Calculations on Y3Zn2Ga in P4/mmm with GAM yield a heat of formation of -0.38 eV per atom.
Calculations on tetragonal Hf-Rh-In compound Hf4RhIn in P4/mmm with r2SCAN+D3(BJ) yield a heat of formation of -0.45 eV per atom.
With DFT-HSE06, we obtain for Na2MgSiSe4 in I-42m a heat of formation of -1.06 eV per atom.
Calculations on monoclinic Nb2Ti2CN in Pm with WC (remark: doubtful: it includes the strain energy of another functional's geometry) yield a heat of formation of -1.03 eV per atom.